tungsten molybdenum nitride (W₃MoN₄) (P3m1)
functional: DFT-PBE
density of states within about 0.4 eV of the Fermi level: 0.689 states/eV per atom

Sn₂GeSi (P3m1), substitutional As on the Si site (next to 4 Sn), 1 in 8
functional: DFT (LDA)
density of states within about 0.4 eV of the Fermi level: 0.180 states/eV per atom